Crystal  Space group  Method  Result
LaMoN3  Ama2  DFT-r2SCAN  electron effective mass m* 0.51 m₀
TmAu  Cmcm  DFT-r2SCAN  minimum thulium–gold bond distance d_min 2.93 Å
MgPd8Ga2  C2/m  DFT-r2SCAN  average atomic basin volume of magnesium from Bader analysis 5.5 Å3; average atomic basin volume of palladium from Bader analysis 17.0 Å3; average atomic basin volume of gallium from Bader analysis 11.3 Å3
LaZnSi  Pmmm  DFT-r2SCAN  resistivity–mean free path product along the worst axis 22.7 ×10⁻¹⁶ Ω m²; transport spin polarisation 11 %
Sc8MgC4  C2/m  DFT-r2SCAN  DOS at the Fermi level 0.58 per eV per atom
AgSnTeS4  Imma  DFT-r2SCAN  DOS at the Fermi level 0.33 per eV per atom
NbRu2P12  C2/c  DFT-r2SCAN  calculated band gap 0.00 eV
Y5Mg4Pd2  Pbam  DFT-r2SCAN  electric field gradient (EFG) Vzz at palladium nuclei 9.80 ×10²¹ V/m²; Pd quadrupolar asymmetry parameter ηQ 0.71; modulus of the palladium nuclear quadrupole coupling e²Qq/h 156 MHz; Pd NQR frequency ν_NQR (highest line) 43.4 MHz